formula	system	theory	remark	binding energy Eb of the chlorine 2p3/2 level with respect to the vacuum level of the surface without adsorbates (calibrated to one measured line) [eV]
a-SiO2 with OH coverage of 4.1 nm⁻²	Cl atom (in ClH2OSi; bonded to Si; accepting an H bond from O) of the adsorbed product of the step O-SiHCl2* + H2O → O-SiHCl(OH)* + HCl (earlier: SiHCl3 binds at O-H and loses Cl as HCl), adsorbate coverage of 0.69 per nm²	PBEsol ΔSCF on r²SCAN+rVV10 geometries	its lab check passed, but had no case like this; one small patch, and a learned potential made the glass; the surface is metastable, as it has a lower form; the product may have lower forms	205.93